Compound & Symmetry & Method & Result \\
\hline
Cs2H3AsSeO8 & P-1 & r2SCAN shifted to the HSE06 gap & principal refractive index at 589 nm (30° from a) 1.57; principal index of refraction at λ = 589 nm with vibration direction 48° from c 1.59; principal index of refraction at λ = 589 nm with vibration direction 44° from c 1.62 \\
platinum tribromide (PtBr₃) & R-3 & r2SCAN+rVV10 shifted to the HSE06 gap & RI at 589 nm (polarization ⊥ c) 3.63; c-axis refractive index at 589 nm 4.12 \\